Simulation summary

gas-phase dissociative ionization e⁻ + Co(allyl)(CO)3 → Co(allyl)(CO)2⁺ + CO + 2 e⁻
functional: PBE0-D3(BJ)//ωB97X-D3(BJ)
remark: not checked against measurements; the double hybrid and the other functionals disagree
0 K thermochemical threshold energy: 7.83 eV

gallium zinc oxide (amorphous, 2 Ga per 1 Zn), O atom (bonded to 2 Ga and 1 Zn; 2.95 Å from the defect) at interstitial H (charge -1; as a hydroxyl; nearest metals Ga at 2.5 Å, Ga at 2.5 Å, Zn at 2.9 Å, Ga at 3.0 Å and Ga at 3.2 Å)
functional: r2SCAN
remark: such values missed their lab check; a learned potential made the glass; metals trap two of the electrons, and in HSE06 such forms are almost never as stable as charge +1; includes a lasting rearrangement of the glass
C_Q(¹⁷O): 4.43 MHz
asymmetry parameter of the nuclear quadrupole interaction: 0.35